Calculated properties

CsSnTeS2 (P1) by DFT-r2SCAN => average electron effective mass 0.83 m₀